DFT results

Within PBEsol, a (010) slab of Hg4CdS2Se3 (Imm2, #44) (8.5 Å thick film) is found to have an electron affinity of 4.7 eV.
Within BEEF-vdW, the (001) surface of La2WN4 (Fddd) (9.8 Å film) is found to have an electron affinity of 3.8 eV.
A (11-20) slab of HgCdMg2Te4 (P3m1, #156) (9.2 Å thick film) was studied in vdW-DF2, where its electron affinity equals 3.7 eV.
Within HISS, S_Br^{0} in a sheet of ZrS2Br2 (periodic cell with 30 atoms) (remark: doubtful) is found to have an electron affinity of 5.7 eV.
Within BLYP, a (11-20) slab of Zn2CdS3 (R3m, #160) (5.8 Å thick film) is found to have an electron affinity of 3.1 eV.
Within PBEsol, Ge_As in a sheet of AsP (with 12.5% germanium) is found to have an electron affinity of 5.0 eV.
Within HSE06, a (001) slab of Ti2ScKO6 (C2/c, #15) (5.9 Å thick film) is found to have an electron affinity of 1.5 eV.
Within r²SCAN, a (110) slab of SnCa3Se4 (P4/mmm, #123) (14.7 Å thick film) is found to have an electron affinity of 3.0 eV.
An atomically thin sheet of Zr3S5Te was studied in r²SCAN+D3(BJ), where its electron affinity equals 5.1 eV.
A sheet of Sn2ZnO3 (Pmn21) (1 layer) was studied in r²SCAN, where its electron affinity equals 3.0 eV.
Within PBEsol, a (010) slab of Mg5CaSe6 (C2/m, #12) (11.7 Å thick film) is found to have an electron affinity of 4.1 eV.
An atomically thin sheet of RhMnCl6 (C2, #5) (number of layers: 2) was studied in MS-PBEl, where its electron affinity equals 6.0 eV.
A (110) slab of Na5H4F (C2/m, #12) (9.5 Å thick film) was studied in optB88-vdW, where its electron affinity equals 1.1 eV.
Within r²SCAN, a (010) slab of InZnNO (Pmc21, #26) (5.8 Å thick film) (remark: doubtful: the cells may differ in a second way, such as a distortion that only some of them made, so their differences needn't come from the stated change) is found to have an electron affinity of 4.4 eV.
Within HSE06, an atomically thin sheet of PtTiSe4 is found to have an electron affinity of 4.6 eV.
Within LAK, a (10-10) slab of GaScN2 (R-3m, #166) (5.4 Å thick film) is found to have an electron affinity of 2.5 eV.
Within PBEsol, a sheet of SrS2O6 (R3) (1 layer) is found to have an electron affinity of 2.3 eV.
Within LDA, a (010) slab of ZnHgCdSe3 (Cm, #8) (4.2 Å thick film) is found to have an electron affinity of 3.8 eV.
Within SCAN+rVV10, a sheet of HfZrS2Se2 (C2/m) (3 layers) is found to have an electron affinity of 5.2 eV.
Within r²SCAN, a (11-20) slab of TlAgO2 (R-3m, #166) (8.6 Å thick film) is found to have an electron affinity of 5.2 eV.
Within BEEF-vdW, the (11-20) surface of Ca2Cu2PAs (P-6m2) (4.1 Å film) is found to have an electron affinity of 3.4 eV.
Within r²SCAN, a (001) slab of WRh2O6 (P42/mnm, #136) (4.5 Å thick film) is found to have an electron affinity of 4.8 eV.
A (110) slab of RuTl2Cl2Br4 (C2/m, #12) (5.7 Å thick film) was studied in r²SCAN, where its electron affinity equals 5.9 eV.
Within PBEsol, the (11-20) surface of CsLi2BiBr6 (R-3) (6.9 Å film) is found to have an electron affinity of 3.7 eV.